Calculated properties

C in Fd-3m, Be on C's site, charge -1, spin 1/2, about C3v symmetry, nucleus: Be with 4 C at 1.63 to 1.79 Å, part of the defect, 1.79 Å from the atom with the most spin by r2SCAN on HSE06 geometries => ⁹Be Fermi contact parameter 0.96 MHz, dipolar hyperfine coupling constant T of ⁹Be (A∥ = a_iso + 2T) -3.37 MHz, ⁹Be nuclear quadrupolar coupling constant CQ 1.88 MHz, local spin population from Voronoi analysis 0.101 electrons
h-boron nitride, beryllium-for-boron substitution neighboring a beryllium-for-boron substitution, at the measured lattice, charge 0, spin 1, about C1 symmetry, nucleus: Be with 3 N at 1.55 to 1.59 Å, part of the defect, 1.59 Å from the atom with the most spin by PBEsol on HSE06 geometries => ⁹Be Fermi contact parameter 1.95 MHz, dipolar hyperfine coupling constant T of ⁹Be (A∥ = a_iso + 2T) -0.77 MHz, ⁹Be nuclear quadrupolar coupling constant CQ 2.31 MHz, local spin population from Voronoi analysis 0.020 electrons